DFT results

formula & space group & system & functional & calculated E$_{g}$ [eV] \\
\hline
monoclinic Sn$_{4}$S$_{7}$Se & Pm & uniaxial [100] strain of +3% & PBE+D3(BJ) & 0.66 \\